substitutional As on Si site 1 of plane 4, with 4 Si nearest neighbors, in wide sample 7 of an amorphous Ti0.50Si0.50 contact to Si by a tunnelling model on r2SCAN (VASP, relaxed) -> log10(contact resistivity in ohm-cm²) -9.38
Ga for Si in plane 2 (site 2, with 2 Ge and 2 Si as neighbours) at a contact of amorphous Ni0.50(Si,Ge)0.50 on Si0.5Ge0.5, sample 1 by a tunnelling model on r2SCAN (VASP, relaxed) -> log10(contact resistivity in ohm-cm²) -9.27
Se_Si at the a-Ti0.33Si0.67/Si contact (plane 2, site 3, 4 Si neighbours, sample 1) by a tunnelling model on r2SCAN (VASP, relaxed) -> log10(contact resistivity in ohm-cm²) -9.30
Al_Si at the a-Ti0.50Si0.50/Si contact (plane 4, site 1, 4 Si neighbours, sample 11) by a tunnelling model on r2SCAN (VASP, relaxed, force limit: 0.01) -> log10(contact resistivity in ohm-cm²) -9.27
Ga_Si at the a-Ti0.50Si0.50/Si contact (plane 2, site 1, 4 Si neighbours, sample 10) by a tunnelling model on r2SCAN (VASP, relaxed) -> log10(contact resistivity in ohm-cm²) -8.99
amorphous Ti0.50(Si,Ge)0.50 contact on Si0.5Ge0.5 (sample 9) with Al in place of the plane-1 Si atom at site 2 (adjacent to 1 Ti, 2 Ge and 2 Si) by a tunnelling model on HSE06 + SOC -> log10(contact resistivity in ohm-cm²) -8.89
sample 2 of Si0.5Ge0.5 contacted by amorphous Ti0.50(Si,Ge)0.50 with the Si atom at site 1 of plane 5 (adjacent to 2 Ge and 2 Si) replaced by Se by a tunnelling model on r2SCAN (VASP, relaxed, force limit: 0.01) -> log10(contact resistivity in ohm-cm²) -9.50
Sb for Si in plane 1 (site 2, with 3 Ti and 4 Si as neighbours) at a contact of amorphous Ti0.62Si0.38 on Si, sample 2 by a tunnelling model on r2SCAN (VASP, relaxed) -> log10(contact resistivity in ohm-cm²) -9.21